AgZn6Al (P4/mmm) | r²SCAN | imaginary part of the interband dielectric function at 3 eV: 11 | imaginary part of the interband dielectric function at 5 eV: 2.2